Within HSE06, Mg_i in zincite (OZn) (charge state +2) is found to have a minimum magnesium–oxygen separation r_min of 1.93 Å, a Mg–O distance (2nd to 3rd nearest O atoms) of 2.11 Å, a d(Mg–O) for the 4th–5th nearest O atoms of 2.19 Å, a nearest-neighbor Mg–Zn distance (2 Zn atoms) of 2.52 Å and a Mg–Zn distance (3rd nearest Zn atom) of 2.55 Å.